Simulation summary

ZnK4AsP (space group No. 160) by PBEsol -> enthalpy of formation -0.4 eV atom⁻¹
Ga2MnV3C2 (space group No. 156) by r²SCAN -> length of lattice vector a 2.919 angstrom, lattice constant c 12.72 angstrom
CaC2-type yttrium dicarbide, (001) facet, d_slab = 12.3 Å by r²SCAN -> density of electronic states g(E) within roughly 0.2 eV on either side of the Fermi level 0.274 states/eV per atom
Ba4O3 (space group No. 215), Se atom occupying an O lattice site, 1/12 substitution by r²SCAN -> length of lattice vector a 6.151 angstrom, average nearest-neighbor distance at the 4-coordinate dopant site 3.094 angstrom, relative change in mean atomic volume 4.520 %
SnAgPd2 (space group No. 225), (110) facet, d_slab = 9.0 Å by LDA -> workfunction 5.0 eV
Sn2CuPt9 (space group No. 123) by r²SCAN -> length of lattice vector a 3.976 angstrom, lattice constant c 11.90 angstrom
MnBaPF (space group No. 129), neutral missing Mn atom, 32-atom host supercell by PBEsol -> density of electronic states g(E) within roughly 0.4 eV on either side of the Fermi level 0.505 states/eV per atom, total spin moment ms of the cell 9.05 Bohr magnetons, largest atomic spin magnetic moment 2.139 Bohr magnetons
Al5GaNi6 (space group No. 65), neutral missing Al atom (site 2 of 3), pure-element reservoirs, 36-atom supercell by PBEsol -> formation energy 2.6 eV
Al2AgMgSr (space group No. 44), (010) facet, d_slab = 9.0 Å by BEEF-vdW (remark: doubtful) -> density of electronic states g(E) within roughly 0.2 eV on either side of the Fermi level 0.644 states/eV per atom
Al2C (space group No. 194), neutral missing C atom, carbon-rich, 54 atoms/cell by r²SCAN -> formation energy 2.5 eV
L12 MnNi3 (space group Pm-3m), Mo substituting for Ni, 8.33% Mo by r²SCAN (remark: doubtful: the average over energy may be far from the value at the Fermi level itself, and can even change the other way) -> density of electronic states g(E) within roughly 0.4 eV on either side of the Fermi level 0.646 states/eV per atom, spin polarisation of the electronic states near the Fermi level -36.25 %
Al6CoSi2 (space group No. 189), Ge atom occupying a Si lattice site, 25% Ge doping by vdW-DF-C09 -> density of electronic states g(E) within roughly 0.4 eV on either side of the Fermi level 0.257 states/eV per atom
Pd13Pt2 (space group No. 2), neutral missing Pd atom (site 1 of 7), palladium-rich, 30 atoms/cell by MACE-MPA-0 (machine-learned potential) -> formation energy 1.2 eV
ScAcO3 (space group No. 74), neutral missing O atom (4-fold site), pure-element reservoirs, 30-atom supercell by r2SCAN+rVV10 -> formation energy 7.0 eV
RuNbK2O6 (space group No. 225), neutral missing K atom, pure-element reservoirs, 30-atom supercell by MACE-MPA-0 (machine-learned potential) -> formation energy 3.4 eV
WZnCd2O6 (space group No. 14) by HSE06 -> calculated widest band gap in the vicinity of the Fermi level 4.017 eV, calculated highest occupied to lowest unoccupied eigenvalue gap 4.017 eV
Ti2CaSrN4 (space group No. 99), P atom occupying a N lattice site (site 3 of 3), 1/16 substitution by r²SCAN -> lattice constant c 7.631 angstrom, average nearest-neighbor distance at the 4-coordinate dopant site 2.358 angstrom, relative change in mean atomic volume 3.875 %
WSi2C3 (space group No. 119) by r²SCAN -> density of electronic states g(E) within roughly 0.2 eV on either side of the Fermi level 0.519 states/eV per atom
wolframite indium orthoniobate, (010) facet, d_slab = 17.4 Å by HSE03 -> EA 3.2 eV
Ca3InGa (space group Cmcm) by r2SCAN+D4 -> density of electronic states g(E) within roughly 0.2 eV on either side of the Fermi level 0.462 states/eV per atom
ZnLa8 (space group No. 139) by PBEsol -> lowest optical phonon frequency at Γ (imaginary shown as negative) 38.72 cm^-1
ZnAg2AsSe2S2 (space group No. 5) by PET-MAD-S 1.6 (machine-learned potential) -> Hill-averaged shear modulus GH 8.82 GPa, isotropic Young's modulus in the Voigt–Reuss–Hill (VRH) scheme 25.06 GPa, Γ-point frequency of the computational cell's topmost phonon branch 285.0 cm^-1, E_mix (ref. Ag2ZnAsS4 and Ag2ZnAsSe4, both I-4) 3.860 meV/atom, Poisson's ratio from the Hill-averaged bulk and shear moduli 0.421, polycrystalline P-wave velocity 3.587 km s⁻¹
TiCoCuSe4 (space group No. 74) by PET-OMat-S (machine-learned potential) -> atomic volume 20 Å³ per atom
InRhLa (space group No. 157), neutral missing In atom, pure-element reservoirs, 27-atom supercell by r2SCAN+SOC -> formation energy 1.9 eV